Simulation summary

| Formula | System | Method | Remark | Thermodynamic charge-state transition energy (+1/0) measured from the valence band top of amorphous Y2O3 [eV] |
|---|---|---|---|---|
| vacant O site near the boundary between non-crystalline Y2O3 and non-crystalline SiO2 | z = 0.2 Å into a-SiO2 (z = 0 at interface 1), bonding neighbors: 2 Si, 1 Y | TASK | one site in one model; a metastable level in HSE06; the same calculation in HSE06 missed its lab check | 0.04 |